Formula; Space group; Method; Remark; Calculated bandgap energy [eV]
K₂Li₂SnTe₄; Fmm2; HSE06; -; 1.71
Mg₂ZnSeS₂; Cmc2₁; an optimally tuned hybrid with spin-orbit coupling; -; 4.84
Ag₂GaAlS₄; I4̄; an optimally tuned hybrid with spin-orbit coupling; -; 3.25
V₃CP; Cmcm; r2SCAN; -; 0.00
ErRhP; I41md; r2SCAN; 4f levels left out; 0.00
Ag₉Ge₂O₈(NO₃); P1; TASK; -; 0.87
Cs₂MgBr₄; Pnma; DD-RSH-CAM with spin-orbit coupling; -; 7.37
CaZr₄Se₈; R3̄m; HSE06; -; 0.00
BaPdTeO6; P312; DD-r2SCANH with spin-orbit coupling; -; 4.04
Pr₅Si₄; P4₁2₁2; r2SCAN; 4f levels left out; 0.00
In7AlSb8; F-43m; HSE06+D3; -; 0.84
CsSnSe₃; P1̄; HSE06; -; 2.06